Calculated properties

We ran rev-vdW-DF2 on the reaction Ru(Me-amd)(CO)2* → Ru(Me-amd)(CO)* + CO* on Ru(0001) (Me-amd: N,N'-dimethylacetamidinate) and found that its d(Ru–O) at the transition state for the bond being cleaved is 2.88 Å, its magnitude of the imaginary vibrational wavenumber at the saddle point, slab kept rigid is 82 cm-1, its net Bader charge of the adsorbate at the transition state is -0.65 e and its ΔE_ZPE‡ for the forward reaction is 0.00 eV.